Q: What does GGA-PBEsol give for ScHfN2 (R-3m)?
A: The density of states N(E) averaged over approximately E_F ± 0.2 eV is 0.221 states/eV per atom, the ⟨v_F⟩ is 8.736 10⁵ m/s, the shear modulus (VRH average) is 184.0 GPa, the isotropic Young's modulus in the Voigt–Reuss–Hill (VRH) scheme is 441.4 GPa, the Drude plasma energy ħω_p averaged over directions is 6.798 eV and the ab-plane unscreened plasma frequency is 6.790 eV.

Task: estimate the HSE06 result for WC-type ZrSe (P-6m2).
Answer: density of states N(E) averaged over approximately E_F ± 0.2 eV 0.068 states/eV per atom

Task: estimate the SCAN result for Pb3Si5 (R3m).
Answer: density of states N(E) averaged over approximately E_F ± 0.2 eV 0.058 states/eV per atom

Task: estimate the r²SCAN result for Ru3FeCo4 (Im-3m).
Answer: density of states N(E) averaged over approximately E_F ± 0.2 eV 0.643 states/eV per atom, spin polarization near E_F -59.04 % and largest local magnetic moment (spin contribution) 3.265 Bohr magnetons

Q: What does LDA give for dimanganese arsenide (P4/nmm) (+2% uniaxial strain along [100])?
A: The density of states N(E) averaged over approximately E_F ± 0.2 eV is 0.995 states/eV per atom, the spin polarization near E_F is -33.54 % and the largest local magnetic moment (spin contribution) is 3.199 Bohr magnetons.
When unstrained Mn2As (tetragonal, P4/nmm) is measured, the ordered moment is 3.7 μB (powder, for Mn, Mn(I) site, neutron diffraction).

Q: What does AM05 give for AgInSn2 (P4/mmm)?
A: The density of states N(E) averaged over approximately E_F ± 0.2 eV is 0.391 states/eV per atom and the ⟨v_F⟩ is 9.614 10⁵ m/s.

Q: What does WC give for Sc2SbTe (P4/mmm)?
A: The density of states N(E) averaged over approximately E_F ± 0.2 eV is 0.516 states/eV per atom and the ⟨v_F⟩ is 5.180 10⁵ m/s.

Task: estimate the LDA result for InV2C (P63/mmc).
Answer: density of states N(E) averaged over approximately E_F ± 0.2 eV 0.600 states/eV per atom

Q: What does GGA-PBEsol give for ZnIrFe2 (P4/mmm)?
A: The density of states N(E) averaged over approximately E_F ± 0.2 eV is 0.666 states/eV per atom, the ⟨v_F⟩ is 3.912 10⁵ m/s, the spin polarization near E_F is -19.53 %, the shear modulus (VRH average) is 82.80 GPa, the isotropic Young's modulus in the Voigt–Reuss–Hill (VRH) scheme is 219.2 GPa and the elastic stiffness c11 is 260.5 GPa.

Q: What does revTPSS give for RhVNb2 (P4/mmm)?
A: The density of states N(E) averaged over approximately E_F ± 0.2 eV is 0.898 states/eV per atom and the ⟨v_F⟩ is 2.952 10⁵ m/s.

Task: estimate the HISS result for NbGeP (P4/nmm).
Answer: density of states N(E) averaged over approximately E_F ± 0.2 eV 0.198 states/eV per atom, shear modulus (VRH average) 123.5 GPa, isotropic Young's modulus in the Voigt–Reuss–Hill (VRH) scheme 302.1 GPa, elastic stiffness c11 343.6 GPa, elastic stiffness c12 96.70 GPa and elastic stiffness c13 78.53 GPa

Q: What does HSE06 give for Y2Si (Cmcm)?
A: The density of states N(E) averaged over approximately E_F ± 0.2 eV is 0.235 states/eV per atom.

Task: estimate the vdW-DF-cx result for Al5Ru (Pmmm).
Answer: density of states N(E) averaged over approximately E_F ± 0.2 eV 0.396 states/eV per atom

Task: estimate the BLYP result for MnSr2O2F2 (I4/mmm) (on the lattice of Sr2CuO2F2).
Answer: density of states N(E) averaged over approximately E_F ± 0.2 eV 0.335 states/eV per atom, spin polarization near E_F -78.25 % and largest local magnetic moment (spin contribution) 3.010 Bohr magnetons

Task: estimate the GAM result for Ta4CO (C2/m).
Answer: density of states N(E) averaged over approximately E_F ± 0.2 eV 0.459 states/eV per atom

Task: estimate the PBEsol+SOC result for Nb2Mn3Si (R-3m).
Answer: density of states N(E) averaged over approximately E_F ± 0.2 eV 0.979 states/eV per atom, largest local magnetic moment (spin contribution) 1.139 Bohr magnetons and max. abs. orbital moment on a single atom 0.002 Bohr magnetons